Formula; Space group; Functional; Mixing energy relative to SiO2 and GeO2 in the P42/mnm structure [meV atom⁻¹]
SiGe3O8; Immm; LDA; 15.83